{"compound": "Al_In-H complex near the a-HfO2/a-In2O3 interface", "system": "3.0 Å deep in a-In2O3, measured from interface 1", "method": "HISS", "remark": "one site in one model; the same calculation in HSE06 missed its lab check", "ε(+3/+1) − E_VBM, a-In2O3 [eV]": 1.94}